Computed values

| formula | space group | case | theory | remark | γ_surf [J/m^2] |
|---|---|---|---|---|---|
| hexagonal YSi2 (10-11) | P6/mmm, No. 191 | 13.1 Å thick film | PET-MAD-S 1.6 (machine-learned potential) | - | 0.67 |
| tetragonal RhPdAs (100) | P4/nmm, No. 129 | 7.7 Å thick film | HISS | doubtful: it includes the strain energy of another functional's geometry | 1.45 |